Simulation summary

1. SF5–SF5 bond cleavage in gas-phase S2F10, parent molecule: disulfur decafluoride: PBE0-D3(BJ)//ωB97X-D3(BJ) (remark: not checked against measurements) dissociation energy at 0 K 1.38 eV
2. unimolecular decomposition of CoCl2(NH3)(g) to CoCl(NH3)(g) and Cl(g): B2GP-PLYP-D3(BJ)//ωB97X-D3(BJ) (remark: not checked against measurements; spin-contaminated) dissociation energy at 0 K 3.43 eV
3. unimolecular decomposition of GeF2Cl2(g) to GeF2Cl(g) and Cl(g): PBE0-D3(BJ)//ωB97X-D3(BJ) (remark: not checked against measurements) dissociation energy at 0 K 3.86 eV
4. the gas-phase dissociation MnH(CO)5 → MnH(CO)4 + CO: PBE0-D3(BJ)//ωB97X-D3(BJ) (remark: not checked against measurements) dissociation energy at 0 K 1.94 eV
5. the gas-phase dissociation ZnCpEt → ZnEt + Cp: B2GP-PLYP-D3(BJ)//ωB97X-D3(BJ) (remark: not checked against measurements) dissociation energy at 0 K 3.06 eV
6. Al(CF3)Cl2(g) dissociating to AlCl2(g) and CF3(g): r2SCAN-D4//ωB97X-D3(BJ) (remark: not checked against measurements) dissociation energy at 0 K 2.97 eV
7. unimolecular decomposition of RuO2H(g) to RuO2(g) and H(g): B2GP-PLYP-D3(BJ)//ωB97X-D3(BJ) (remark: not checked against measurements) dissociation energy at 0 K 2.64 eV
8. the gas-phase dissociation Ta(NtBu)F3 → TaF3 + NtBu: PBE0-D3(BJ)//ωB97X-D3(BJ) (remark: not checked against measurements) dissociation energy at 0 K 5.87 eV
9. InF3(C2H4)(g) dissociating to InF3(g) and C2H4(g): CCSD(T)//ωB97X-D3(BJ) (remark: not checked against measurements) dissociation energy at 0 K 0.75 eV
10. the gas-phase dissociation TaO2(OH) → TaO(OH) + O: r2SCAN-D4//ωB97X-D3(BJ) (remark: not checked against measurements) dissociation energy at 0 K 6.83 eV
11. gas-phase dissociation ZrF2(NMe2)2 → ZrF2(NMe2) + NMe2: PBE0-D3(BJ)//ωB97X-D3(BJ) (remark: not checked against measurements) dissociation energy at 0 K 3.62 eV
12. unimolecular decomposition of WF4Cl(g) to WF4(g) and Cl(g): PBE0-D3(BJ)//ωB97X-D3(BJ) (remark: not checked against measurements) dissociation energy at 0 K 3.39 eV
13. gas-phase dissociation Zn(acac) → Zn + acac, acac: acetylacetonato: PBE0-D3(BJ)//ωB97X-D3(BJ) (remark: not checked against measurements) dissociation energy at 0 K 1.71 eV
14. gas-phase dissociation Al(EtCp)Me2 → AlMe2 + EtCp: r2SCAN-D4//ωB97X-D3(BJ) (remark: not checked against measurements) dissociation energy at 0 K 3.17 eV
15. gas-phase dissociation Ti(NMe2)3 → Ti(NMe2)2 + NMe2: r2SCAN-D4//ωB97X-D3(BJ) (remark: not checked against measurements) dissociation energy at 0 K 3.41 eV
16. unimolecular decomposition of InF(NH2)(g) to In(NH2)(g) and F(g): CCSD(T)//ωB97X-D3(BJ) (remark: not checked against measurements) dissociation energy at 0 K 3.09 eV
17. SnH2(PH3)(g) dissociating to SnH2(g) and PH3(g): r2SCAN-D4//ωB97X-D3(BJ) (remark: not checked against measurements) dissociation energy at 0 K 0.74 eV
18. Zn(OH)2(g) dissociating to Zn(OH)(g) and OH(g): PBE0-D3(BJ)//ωB97X-D3(BJ) (remark: not checked against measurements) dissociation energy at 0 K 4.05 eV
19. gas-phase dissociation Mo(NtBu)2(NH2) → Mo(NtBu)2 + NH2: B2GP-PLYP-D3(BJ)//ωB97X-D3(BJ) (remark: not checked against measurements; a ground state's spin is unsure) dissociation energy at 0 K 4.15 eV
20. TiCl4(PH3)(g) dissociating to TiCl4(g) and PH3(g): B2GP-PLYP-D3(BJ)//ωB97X-D3(BJ) (remark: not checked against measurements) dissociation energy at 0 K 0.25 eV
21. gas-phase dissociation ZnMe(NEtMe) → Zn(NEtMe) + CH3: ωB97M-V//ωB97X-D3(BJ) (remark: not checked against measurements) dissociation energy at 0 K 3.30 eV
22. RuCl(NH2)(g) dissociating to RuCl(g) and NH2(g): B2GP-PLYP-D3(BJ)//ωB97X-D3(BJ) (remark: not checked against measurements) dissociation energy at 0 K 3.05 eV
23. unimolecular decomposition of CoClBr(g) to CoBr(g) and Cl(g): B2GP-PLYP-D3(BJ)//ωB97X-D3(BJ) (remark: not checked against measurements; spin-contaminated; an electronic state is unsure) dissociation energy at 0 K 4.60 eV
24. unimolecular decomposition of ReOCl3(g) to ReCl3(g) and O(g): PBE0-D3(BJ)//ωB97X-D3(BJ) (remark: not checked against measurements) dissociation energy at 0 K 6.17 eV